PET-MAD-S 1.6 (machine-learned potential) run on ordered Ba₀.₅Sr₀.₅AgTeF (P4mm) finished: frequency of the lowest Γ-point optical mode (negative values denote imaginary frequencies) = 53.29 cm⁻¹
DFT-r2SCAN run on Sr4MgZn3Ge4 (Imm2) finished: density of electronic states g(E) within roughly 0.4 eV on either side of the Fermi level = 0.192 states/eV per atom